crystal	system	method	result
the reactant complex of the gas-phase reaction Al(CH3CH(CH3)O)(CH3)2 + cyclo[OSiH2OSiH2OSiH2OSiH2] → Al(OSiH2OSiH2OSiH2OSiH2CH3)(CH3CH(CH3)O)(CH3)	singlet; second reactant: a molecular model of a siloxane ring of four Si; surface modeled: silica	ωB97X-D3(BJ)	Si–C separation for the bond created by the reaction 3.92 angstrom; silicon-carbon bond order from Mayer analysis for the bond that the reaction forms 0.00
second transition state in the aqueous cleavage of the Si-C bond of Si(OH)3-CH2SiH3 (a cluster model of SiC or SiCO) by OH⁻	2 further explicit waters, etchant at 1 mol/L, associative path; at this point: Si-C breaks and H transfer	B3LYP-D4/C-PCM	internuclear distance of the scissile Si–C bond to the leaving group 2.812 angstrom; magnitude of the imaginary vibrational frequency 189 cm^-1
intermediate in the aqueous cleavage of the Si-C bond of Si(OSiH3)3-CH3 (a cluster model of a low-k organosilicate) by water (helped by ethylenediamine)	3 further explicit waters, etchant at 1 mol/L, associative path; at this point: adduct	B3LYP-D4/C-PCM	internuclear distance of the scissile Si–C bond to the leaving group 1.878 angstrom
product complex of the gas-phase reaction Hf(CH3O)(MeCp)2(CH3) + SiH(NH2)3 → HfH(CH3O)(MeCp)2 + Si(CH3)(NH2)3	singlet; second reactant: a molecular model of a hydride on nitride; surface modeled: silicon nitride	ωB97X-D3(BJ)	Si–C separation for the bond created by the reaction 1.87 angstrom; silicon-carbon bond order from Mayer analysis for the bond that the reaction forms 1.14